DFT results

Within ωB97M-V/SMD//B3LYP-D4, the intermediate in the aqueous oxidation of the Si-Si bond of SiH(OSiH3)2-SiH3 (a cluster model of silicon's native oxide) by H2O2 with F⁻ (3 further explicit waters, etchant at 1 mol/L, its parts already together, multistep oxidation; at this point: adduct) is found to have a Wiberg bond order between the central Si and the leaving Si of 0.89, a charge of the central Si in Knizia's intrinsic atomic orbital scheme of 1.21 e and a q_IAO(leaving Si) of 0.29 e.
the earliest intermediate in the solution-phase (aqueous) Si-Si bond cleavage of SiH2(SiH3)-SiH3 (silicon cluster model) by HF2⁻ (6 further explicit waters, etchant at 1 mol/L, associative path; at this point: adduct) was studied in ωB97M-V/SMD//B3LYP-D4, where its Wiberg bond order between the central Si and the leaving Si equals 0.81, its charge of the central Si in Knizia's intrinsic atomic orbital scheme equals 0.52 e, its q_IAO(leaving Si) equals 0.17 e and its Wiberg bond index (WBI) for the new Si-F bond equals 0.29.
Within ωB97M-V/SMD//B3LYP-D4, the second intermediate in the aqueous cleavage of the Si-Si bond of SiF3-Si(SiH3)2GeH3 (a cluster model of SiGe) by F⁻ (3 further explicit waters, etchant at 1 mol/L, associative path; at this point: adduct) is found to have a Wiberg bond order between the central Si and the leaving Si of 0.74, a charge of the central Si in Knizia's intrinsic atomic orbital scheme of 1.75 e, a q_IAO(leaving Si) of -0.25 e and a Wiberg bond index (WBI) for the new Si-O bond of 0.35.
Within ωB97M-V/SMD//B3LYP-D4, the intermediate in the aqueous oxidation of the Si-Si bond of SiF-Si at a corner of a ten-atom cage cut from silicon and capped with H, as on a (111) face (a cluster model of silicon) by H2O2 with F⁻ (3 further explicit waters, etchant at 1 mol/L, its parts already together, multistep oxidation; at this point: adduct) is found to have a Wiberg bond order between the central Si and the leaving Si of 0.75, a charge of the central Si in Knizia's intrinsic atomic orbital scheme of 0.77 e, a q_IAO(leaving Si) of 0.08 e and a Wiberg bond index (WBI) for the new Si-O bond of 0.61.
Within ωB97M-V/SMD//B3LYP-D4, the second transition state in the aqueous oxidation of the Si-Si bond of SiF3-SiH3 (a cluster model of silicon) by H2O2 with HCl (3 further explicit waters, etchant at 1 mol/L, its parts already together, multistep oxidation; at this point: 2 Si-O bonds form, Si-Si breaks and O-O breaks) is found to have a Wiberg bond order between the central Si and the leaving Si of 0.74, a charge of the central Si in Knizia's intrinsic atomic orbital scheme of 1.72 e, a q_IAO(leaving Si) of 0.32 e and a Si-O Wiberg bond order (forming bond) of 0.04.
the reaction intermediate of H2SO5-driven oxidation of the Si-Si bond of SiH2F-SiH3, a molecular cluster model of silicon, in water (3 further explicit waters, etchant at 1 mol/L, its parts already together, multistep oxidation; at this point: adduct) was studied in ωB97M-V/SMD//B3LYP-D4, where its Wiberg bond order between the central Si and the leaving Si equals 0.93, its charge of the central Si in Knizia's intrinsic atomic orbital scheme equals 0.92 e, its q_IAO(leaving Si) equals 0.31 e and its Wiberg bond index (WBI) for the new Si-O bond equals 0.37.
TS2 of the HF-mediated Si-Si bond cleavage in water for the silicon model cluster SiH2(SiH3)-SiH3 (1 further explicit water, etchant at 1 mol/L, associative path; at this point: Si-Si breaks and H transfer) was studied in ωB97M-V/SMD//B3LYP-D4, where its Wiberg bond order between the central Si and the leaving Si equals 0.53, its charge of the central Si in Knizia's intrinsic atomic orbital scheme equals 0.70 e and its q_IAO(leaving Si) equals -0.05 e.
Within ωB97M-V/SMD//B3LYP-D4, the intermediate in the aqueous cleavage of the Si-Si bond of Si(OH)3-SiH2BH3⁻ (a cluster model of boron-doped silicon) by OH⁻ (3 further explicit waters, etchant at 1 mol/L, associative path; at this point: adduct) (remark: continuum solvation is poor at so high a charge) is found to have a Wiberg bond order between the central Si and the leaving Si of 0.87, a charge of the central Si in Knizia's intrinsic atomic orbital scheme of 1.49 e and a q_IAO(leaving Si) of 0.19 e.
Within ωB97M-V/SMD//B3LYP-D4, the second transition state in the aqueous oxidation of the Si-Si bond of SiH2-SiH2 in the ring SiH2(SiH2)4 (a cluster model of amorphous silicon) by peracetic acid (3 further explicit waters, etchant at 1 mol/L, multistep oxidation; at this point: Si-O forms, Si-Si breaks, O-O breaks and H transfer) is found to have a Wiberg bond order between the central Si and the leaving Si of 0.78, a charge of the central Si in Knizia's intrinsic atomic orbital scheme of 0.50 e and a q_IAO(leaving Si) of 0.20 e.
the first transition state in the aqueous oxidation of the Si-Si bond of SiH-Si at a corner of a ten-atom cage cut from silicon and capped with H, as on a (111) face (a cluster model of silicon) by ClO⁻ (3 further explicit waters, etchant at 1 mol/L, multistep oxidation; at this point: Si-O forms) was studied in ωB97M-V/SMD//B3LYP-D4, where its Wiberg bond order between the central Si and the leaving Si equals 0.96, its charge of the central Si in Knizia's intrinsic atomic orbital scheme equals 0.01 e and its q_IAO(leaving Si) equals 0.39 e.
the intermediate in aqueous HO2⁻ oxidation of the Si-Si bond in the Si(OH)3-Si(SiH3)3 silicon cluster model (3 further explicit waters, etchant at 1 mol/L, multistep oxidation; at this point: adduct) was studied in ωB97M-V/SMD//B3LYP-D4, where its Wiberg bond order between the central Si and the leaving Si equals 0.75, its charge of the central Si in Knizia's intrinsic atomic orbital scheme equals 1.58 e and its q_IAO(leaving Si) equals -0.27 e.
Within ωB97M-V/SMD//B3LYP-D4, the second transition state in the aqueous oxidation of the Si-Si bond of Si(OH)2-Si on an edge of a ten-atom cage cut from silicon and capped with H, as on a (100) face (a cluster model of silicon) by H2O2 with F⁻ (3 further explicit waters, etchant at 1 mol/L, its parts already together, multistep oxidation; at this point: Si-Si breaks) is found to have a Wiberg bond order between the central Si and the leaving Si of 0.10, a charge of the central Si in Knizia's intrinsic atomic orbital scheme of 1.58 e and a q_IAO(leaving Si) of -0.42 e.
Within ωB97M-V/SMD//B3LYP-D4, the first transition state in the aqueous cleavage of the Si-Si bond of SiH(SiH3)(OH)-SiH3 (a cluster model of silicon) by F⁻ with NH4⁺ (3 further explicit waters, etchant at 1 mol/L, its parts already together, associative path; at this point: Si-F forms) is found to have a Wiberg bond order between the central Si and the leaving Si of 0.95, a charge of the central Si in Knizia's intrinsic atomic orbital scheme of 0.75 e, a q_IAO(leaving Si) of 0.35 e and a Si-F Wiberg bond order (forming bond) of 0.20.
the first transition state in the aqueous cleavage of the Si-Si bond of Si(OH)3-SiH2CH3 (a cluster model of carbon-doped silicon) by F⁻ (3 further explicit waters, etchant at 1 mol/L, associative path; at this point: Si-F forms) was studied in ωB97M-V/SMD//B3LYP-D4, where its Wiberg bond order between the central Si and the leaving Si equals 0.87, its charge of the central Si in Knizia's intrinsic atomic orbital scheme equals 1.53 e, its q_IAO(leaving Si) equals 0.50 e and its Si-F Wiberg bond order (forming bond) equals 0.24.
the first transition state in the aqueous oxidation of the Si-Si bond of Si(SiH3)2F-SiH3 (a cluster model of silicon) by peracetic acid with HF (3 further explicit waters, etchant at 1 mol/L, its parts already together, multistep oxidation; at this point: Si-O forms and H transfer) was studied in ωB97M-V/SMD//B3LYP-D4, where its Wiberg bond order between the central Si and the leaving Si equals 0.95, its charge of the central Si in Knizia's intrinsic atomic orbital scheme equals 0.54 e, its q_IAO(leaving Si) equals 0.38 e and its Si-O Wiberg bond order (forming bond) equals 0.24.
Within ωB97M-V/SMD//B3LYP-D4, the SiH(SiH3)2-SiH3 silicon model cluster at the second transition state of aqueous HO2⁻ oxidation of its Si-Si bond (2 further explicit waters, etchant at 1 mol/L, multistep oxidation; at this point: Si-O forms, Si-Si breaks, O-O breaks and H transfer) is found to have a Wiberg bond order between the central Si and the leaving Si of 0.68, a charge of the central Si in Knizia's intrinsic atomic orbital scheme of -0.02 e, a q_IAO(leaving Si) of 0.68 e and a Si-O Wiberg bond order (forming bond) of 0.18.
Within ωB97M-V/SMD//B3LYP-D4, the first transition state in the aqueous cleavage of the Si-Si bond of SiH3-SiH3 (a cluster model of silicon) by OH⁻ (4 further explicit waters, etchant at 1 mol/L, associative path; at this point: Si-O forms) is found to have a Wiberg bond order between the central Si and the leaving Si of 1, a charge of the central Si in Knizia's intrinsic atomic orbital scheme of 0.45 e, a q_IAO(leaving Si) of 0.37 e and a Si-O Wiberg bond order (forming bond) of 0.17.
TS2 for aqueous cleavage of the Si-Si bond of Si(SiH3)(OH)2-SiH3 (silicon cluster model) by HF2⁻ (6 further explicit waters, etchant at 1 mol/L, associative path; at this point: Si-Si breaks) was studied in ωB97M-V/SMD//B3LYP-D4, where its Wiberg bond order between the central Si and the leaving Si equals 0.21, its charge of the central Si in Knizia's intrinsic atomic orbital scheme equals 1.49 e and its q_IAO(leaving Si) equals -0.24 e.
the second transition state in the aqueous cleavage of the Si-Si bond of Si(SiH3)3-SiH3 (a cluster model of silicon) by F⁻ with NH4⁺ (3 further explicit waters, etchant at 1 mol/L, its parts already together, direct path with no adduct; at this point: H transfer) was studied in ωB97M-V/SMD//B3LYP-D4, where its Wiberg bond order between the central Si and the leaving Si equals 0.04, its charge of the central Si in Knizia's intrinsic atomic orbital scheme equals 0.49 e and its q_IAO(leaving Si) equals 0.09 e.